Simulation summary

1. ScAuSn [No. 186]: LDA calculated band-gap energy 0.0 eV
2. WC-type TaC [No. 187], +2.25% shear strain between [11-20] and [1-100]: r2SCAN calculated band-gap energy 0.0 eV
3. ordered In₀.₈Al₀.₂P₀.₂As₀.₈ [No. 160], -2% uniaxial strain along [11-20]: PBEsol0 calculated band-gap energy 1.5 eV
4. CdSc₃O [No. 221]: LDA calculated band-gap energy 0.0 eV
5. WTi2TaC4 [R3m]: PBEsol calculated band-gap energy 0.0 eV
6. Mg2In2S2Se3 [P-3m1]: HSE06+D3 calculated band-gap energy 1.6 eV
7. BaRhGa₃ [No. 107]: HSE06 calculated band-gap energy 0.0 eV
8. MgSn3O4 [Pmm2]: CAM-B3LYP calculated band-gap energy 3.5 eV